PBE gives the Hf-Ta-Ti compound Hf3Ta3Ti2 [Pmma, #51] (superlattice with 2/2 periodicity) an enthalpy of formation of 0.13 eV/atom.